With one-shot HSE06 on r2SCAN+rVV10 orbitals and geometries, we obtain for a free-standing (100) slab of monoclinic (P21/c) HfO2 with 6 cation layers (uncapped, biaxial strain: -3%) (remark: not checked against measurements; the k-mesh can miss a band edge) an ionisation potential averaged over the two faces of 8.36 eV, an E_vac − E_CBM averaged over both faces of 2.72 eV and a computed band-gap energy (counting any surface states) of 5.64 eV. With r2SCAN+rVV10, we obtain for a free-standing (111) slab of polar orthorhombic (Pca21) ZrO2 with 5 cation layers (polar axis along c, 4 O replaced by NH on each surface per 46 Å² cell) (remark: not checked against measurements; sensitive to the arrangement of H; the k-mesh can miss a band edge) an ionisation potential at the positive polar surface of 4.07 eV, an ionization energy of the negative polar surface of 5.34 eV, an Eea (positively polarised face) of 1.15 eV, a χ (P⁻ surface) of 2.43 eV and a computed band-gap energy (counting any surface states) of 2.92 eV. With r2SCAN+rVV10, we obtain for a free-standing (210) film of 5 cation layers cut from antipolar orthorhombic (Pbca) Hf0.5Zr0.5O2 (indexed on a 10.0 × 5.2 × 5.1 Å cell, Hf and Zr in alternate planes, bare) (remark: the same calculation in HSE06 missed its lab check; the k-mesh can miss a band edge) an IP (bulk VBM, higher-vacuum-level side) of 6.49 eV and a bulk-based ionization potential (IP) of the surface with lower E_vac of 6.29 eV.